With r2SCAN + Kubo-Greenwood on PBEsol geometries, we obtain for random substitution of tantalum by titanium in cubic tantalum in No. 229 (12.0 per 100 lattice sites, atoms at rest, averaged over directions) (remark: spin-orbit coupling, which is left out, would probably raise it) an electrical resistivity in the T → 0 limit of 8.2 micro-ohm cm and a residual resistivity per unit defect concentration of 0.68 μΩ cm per % of sites.